* clean Co(0001), ordered monolayer of the carboxylic acid C12H25NO2 (R-COOH → RCOO* + ½ H2, R = 11-aminoundecyl), 3.81 molecules per nm², 1 per cell: r2SCAN+rVV10 on rev-vdW-DF2 geometries (remark: this kind of calculation missed its lab check; such changes were mostly too negative) work function difference (coated minus uncoated) -2.01 eV
* hydroxylated α-Al2O3(0001) (15.3 bridging OH/nm²), ordered monolayer of the aminosilane C15H36N2Si (O-H* + R-SiMe2(NMe2) → O-SiMe2R* + HNMe2, R = 11-aminoundecyl), 2.56 molecules per nm², 2 per cell: BEEF-vdW on rev-vdW-DF2 geometries (remark: this kind of calculation missed its lab check; such changes were mostly too negative) surface-dipole contribution to the work function change on coating (vacuum-level step, no band bending) 0.52 eV
* bare Cu(100), ordered monolayer of the phosphonic acid C11H23O3P (R-PO(OH)2 → RPO3H* + ½ H2, R = undec-10-enyl), 4.51 molecules per nm², 2 per cell: optB88-vdW on rev-vdW-DF2 geometries (remark: this kind of calculation missed its lab check; such changes were mostly too negative; noisy by about 0.05 eV) work function difference (coated minus uncoated) -0.57 eV
* uncoated wurtzite-phase ZnO (10-10), ordered monolayer of the carboxylic acid C7HF5O2 (R-COOH → RCOO* + H*, R = pentafluorophenyl, H* on a surface anion), 2.39 molecules per nm², 2 per cell: BEEF-vdW on rev-vdW-DF2 geometries (remark: this kind of calculation missed its lab check; such changes were mostly too negative) surface-dipole contribution to the work function change on coating (vacuum-level step, no band bending) -0.04 eV